Computed values

Task: estimate the BEEF-vdW result for Ag(Cu) (site 2 of 4) in Cu8GaY3 [Cm] (1 out of 24).
Answer: density of states within about 0.4 eV of the Fermi level 0.556 states/eV per atom

Task: estimate the DFT-LDA result for HLiO7SrTa2 [Ama2] (remark: doubtful: it includes the strain energy of another functional's geometry).
Answer: formation energy -3.00 eV per atom